harmonic transition-state theory on optB88-vdW//rev-vdW-DF2 run on SiF3* → SiF2* + F* step on ruthenium/silicon-terminated CsCl-type RuSi(110) (remark: the same calculation in rev-vdW-DF2 missed its lab check on barriers) finished: log10 of the forward rate constant in s⁻¹ at 200 °C = 4.2, log10 of the forward rate constant in s⁻¹ at 300 °C = 5.7, log10 of the forward rate constant in s⁻¹ at 400 °C = 6.7, base-10 logarithm of the per-site reverse rate constant in s⁻¹ at 300 °C and unit coverages = 10.4
rev-vdW-DF2 run on Ti3Si (space group P4_2/n) finished: heat of formation = -0.49 eV atom⁻¹
DD-r2SCAN run on diamond cubic silicon (space group Fd-3m), V_Si–N_Si complex, net spin 0 μB at charge +1 and 1 μB at charge 0 (remark: such barriers missed their lab check, and real ones can be far lower) finished: Marcus electron-capture barrier, q = +1 = 0.82 eV, ΔE_b for hole capture, q = 0 (classical, from potential energy curves along the configuration coordinate) = 0.00 eV, ΔE_b for h⁺ capture (Marcus), initial charge state 0 = 0.00 eV
DFT-r2SCAN run on tungsten disilicide (WSi2) (space group I4/mmm), freestanding [001]-oriented nanowire, 0.77 nm in diameter,, 27 atoms per repeat, as W9Si18 (remark: magnetic here, unlike the bulk, perhaps spuriously; not relaxed again in its lowest spin state) finished: average relaxation-induced bond strain with respect to the ideal as-cut geometry = -1.3 %, greatest width of the nanowire between atomic centres = 6.3 Å
DD-RSH-CAM run on hexagonal boron nitride, point defect W_i (remark: a lower state may be missing; this method missed its lab check on levels) finished: emission linewidth at room temperature for hole capture by the 0 charge state = 0.48 eV
DFT-r2SCAN run on polar Pca2₁ phase of ZrO2 with 3.12 cat.% Mg and 3.12 cat.% Mo, stress-free, one quasi-random Zr30MgMoO64 cell, single domain, axis 1 the long one and 3 along the polarization as counted from fluorite (remark: not checked against measurements) finished: piezoelectric modulus d33 = -2.8 pm/V, piezoelectric modulus d31 = -10.0 pm/V, piezoelectric modulus d32 = -3.4 pm/V, piezoelectric modulus d15 = -6.4 pm/V, piezoelectric modulus d24 = 8.6 pm/V, effective thin-film piezoelectric constant d33,f, clamped in plane, along c = -5.76 pm/V
optB88-vdW//rev-vdW-DF2 run on the reaction AlH(Cp)* → Al(Cp)* + H* on Al/Co-terminated CoAl(110) (remark: the same calculation in rev-vdW-DF2 missed its lab check) finished: forward activation barrier from the adsorbed reactant = 0.01 eV
r2SCAN+rVV10 run on single Pd atom on freestanding 1H-phase WSe2 monolayer with both Se atoms removed from each of two neighbouring columns, at the transition state for passing through finished: distortion energy of the sheet = 3.08 eV
DFT-HSE06 run on hexagonal cadmium selenide, point defect C_Se finished: nearest-neighbour C–Cd distance, charge state -1 = 2.20 Å, distance of the C atom from the lattice site, charge -1 = 0.03 Å, nearest-neighbour C–Cd distance, charge state -2 = 2.15 Å, distance of the C atom from the lattice site, charge -2 = 0.01 Å
r2SCAN+rVV10 run on wurtzite GaN with Sc on 25% of the cation sites, with the dopants filling whole columns along c, stress-free, Ga36Sc12N48 cell, single domain (remark: not checked against measurements) finished: e33 = 1.40 C/m2, e31 = -0.50 C/m2, e15 = -0.29 C/m2, piezoelectric stress constant e31,f of a clamped thin film = -1.08 C/m2
DFT-HSE06 run on wurtzite AlN with Zn on 25% of the cation sites and Mo on 8.33% of the cation sites, stress-free, one quasi-random Al32Zn12Mo4N48 cell, single domain (remark: not checked against measurements) finished: e33 = 1.25 C/m2, e31 = -0.35 C/m2, e15 = -0.22 C/m2, piezoelectric stress constant e31,f of a clamped thin film = -0.76 C/m2
DFT-HSE06 run on wurtzite-type AlN with indium substituted on 4.17% of the cation sites, stress-free, one quasi-random Al46In2N48 cell (remark: the same calculation in r2SCAN+rVV10 missed its lab check) finished: thickness-extensional coupling factor squared, k_t² = 6.7 %